Q: What does HSE06 give for a neutral I vacancy in Sr2PtI (space group P21/m) (32-atom cell)?
A: The density of states within about 0.4 eV of the Fermi level is 0.361 states/eV per atom.

Task: estimate the HISS result for Ti4Nb4Mo4Co3Cu (space group P-43m) (remark: doubtful: it includes the strain energy of another functional's geometry).
Answer: energy of mixing from TiNbMoCo and TiNbMoCu in the F-43m structure 27.53 meV/atom

Task: estimate the HSE06 result for a (110) slab of Ru4IrNiAl4 (space group P4mm) (slab thickness = 4.1 Å).
Answer: theoretical band gap 0.00 eV

Task: estimate the PBEsol result for IrInO4 (space group P2/c).
Answer: density of states within about 0.4 eV of the Fermi level 0.711 states/eV per atom, shear modulus (Hill average) 66.68 GPa, Young's modulus (Hill average) 177.5 GPa, Poisson's ratio (Hill average) 0.331, longitudinal speed of sound in a polycrystal 5.487 km/s and transverse speed of sound in a polycrystal 2.757 km/s

Task: estimate the HSE06 result for the Sn_Ga defect in Sr4GaSi3 (space group Pmm2) (site fraction 1/4).
Answer: substitution energy -0.35 eV

Task: estimate the optPBE-vdW result for the neutral Ni_Mg defect (14-fold site) in Mg3Ni2In2 (space group R-3m) (simulation box of 28 atoms).
Answer: density of states within about 0.4 eV of the Fermi level 0.402 states/eV per atom

Task: estimate the r2SCAN result for the (11-20) surface of Zr4AlC2Sb (space group P-6m2) (6.7 Å film).
Answer: density of states within about 0.2 eV of the Fermi level 0.605 states/eV per atom

Task: estimate the r2SCAN result for the Ta_Cu defect in delafossite ScCuO2 (space group R-3m) (site fraction 1/7) (remark: doubtful).
Answer: largest spin moment on one atom 0.546 μB

Task: estimate the r2SCAN result for Ta substituting for V (site 4 of 5) in V12AuSi3 (space group Pmmm) (1 in 24).
Answer: lattice constant a 4.745 Å, lattice constant b 4.748 Å, lattice constant c 9.449 Å, mean distance from the doped site to its 14 nearest neighbours 2.786 Å and change in volume per atom 1.232 %

Task: estimate the vdW-DF2 result for Sn substituting for Si (next to 4 Hf and 4 Si) in HfSi2 (space group C2/c) (1 in 20).
Answer: density of states within about 0.4 eV of the Fermi level 0.274 states/eV per atom

Task: estimate the HSE06 result for a (10-10) slab of MgZn2F6 (space group P-31m) (slab thickness = 4.4 Å).
Answer: surface energy 0.71 J/m²

Task: estimate the PET-MAD-S 1.6 (machine-learned potential) result for the (100) surface of Ti6RhCu (space group I4/mmm) (4.3 Å film).
Answer: surface energy 1.91 J/m²

Q: What does HSE06 give for the In_Zn defect (site 1 of 3) in YbZn11 (space group I41/amd) (site fraction 1/22)?
A: The substitution energy is 0.21 eV.

Task: estimate the OFR2 result for Y4CSe2 (space group Cmmm).
Answer: density of states within about 0.4 eV of the Fermi level 0.580 states/eV per atom

Task: estimate the PBEsol+DMFT result for Rb2MnCl4 (rubidium tetrachloromanganate(II)) (space group I4/mmm).
Answer: largest lasting moment of a d shell in the paramagnet 4.861 μB and largest instantaneous moment of a d shell 4.875 μB

Q: What does r²SCAN+SOC give for the (11-20) surface of Zr3C2 (space group R-3m) (6.6 Å film)?
A: The work function is 3.02 eV.

Q: What does HSE06 give for a 2D form of SbAsO3?
A: The lattice constant a is 4.663 Å, the lattice constant b is 7.025 Å and the height between the outermost atoms is 4.082 Å.

Q: What does vdW-DF3-opt1 give for a (110) slab of Rh5Pt3 (space group P4/mmm) (slab thickness = 9.6 Å)?
A: The work function is 5.59 eV.

Task: estimate the LDA result for half-Heusler HoNiBi.
Answer: density of states within about 0.2 eV of the Fermi level 5.860 states/eV per atom, mean Fermi velocity 0.311 10⁵ m/s, spin polarisation near the Fermi level -96.39 % and largest spin moment on one atom 3.634 μB

Q: What does PBEsol give for Rb2TeBr4I2 (space group I4/m) (remark: without LO-TO splitting)?
A: The highest zone-center phonon frequency is 184 cm⁻¹.

Task: estimate the PBEsol result for In4Al4P6SbAs (space group Cm).
Answer: formation energy -0.28 eV per atom

Task: estimate the r²SCAN+SOC result for BaMgAg2In2 (space group C2/m).
Answer: density of states within about 0.4 eV of the Fermi level 0.475 states/eV per atom

Task: estimate the HSE06 result for the Mg_Ag defect in CsAgTeS3 (space group P21/c) (site fraction 1/4).
Answer: theoretical gap between filled and empty levels 0.000 eV and largest spin moment on one atom 0.075 μB

Q: What does HISS give for a thin film exposing the (001) face of Au2Ga5 (roughly 10 angstroms thick, using the ordered phase's crystallographic axes, outermost gold atoms replaced by copper)?
A: The work function is 4.31 eV.

Task: estimate the PBEsol result for MgFeIr2 (space group Fm-3m).
Answer: lattice constant a 6.032 Å, density 14.06 g/cm³, mean distance to the nearest neighbour 2.612 Å and shortest distance between two atoms 2.612 Å

Q: What does MS-B86bl give for a neutral Ni vacancy in La2Ni2Sn (space group P4/mbm) (30-atom cell)?
A: The density of states within about 0.4 eV of the Fermi level is 0.729 states/eV per atom.

Task: estimate the r²SCAN+rVV10 result for P substituting for S (site 3 of 4) in WSnS4 (space group P-3m1) (1 in 24) (remark: doubtful).
Answer: net spin moment of the cell 0.360 μB and largest spin moment on one atom 0.092 μB

Task: estimate the optB88-vdW result for the Cd_Al defect in Ba2CaPt7Al2 (space group C2/m) (site fraction 1/6) (remark: doubtful: it includes the strain energy of another functional's geometry).
Answer: substitution energy 2.31 eV

Task: estimate the LC-ωPBE result for the neutral Va_Y defect (7-fold site) in Y2MnS4 (space group Cmc21) (simulation box of 28 atoms) (remark: not the ground state).
Answer: theoretical gap between filled and empty levels 3.844 eV, net spin moment of the cell 17 μB and largest spin moment on one atom 4.556 μB

Task: estimate the HSE06 result for the neutral Va_S defect in SnGe2STe2 (space group P3m1) (24-atom supercell, elemental reference states) (remark: doubtful: it includes the strain energy of another functional's geometry).
Answer: formation energy 2.28 eV

Task: estimate the r2SCAN result for the Sc_Ta defect in Ta2O5 (tantalum pentoxide) (space group Cmmm) (site fraction 1/12).
Answer: net spin moment of the cell 1.925 μB and largest spin moment on one atom 0.465 μB

Task: estimate the r2SCAN result for a (100) slab of Ca2CdAsSb (space group Cmc21) (slab thickness = 6.6 Å).
Answer: ionization potential 4.18 eV